Computed values

With LDA (VWN), we obtain for MgNi₂Nb (#123) a density of states within about 0.2 eV of the Fermi level of 0.721 states/eV per atom and a mean Fermi velocity of 3.244 10⁵ m/s. Calculations on CsNa2BiBr6 (R3) with r2SCAN+D4 yield a static dielectric constant of 8.1.